strontium titanium tin oxide (Sr$_{2}$TiSnO$_{6}$) in No. 87, +1% uniaxial strain along [001]; DFT (PBE); calculated lowest direct band-gap energy E$_{dir}$: 2.801 eV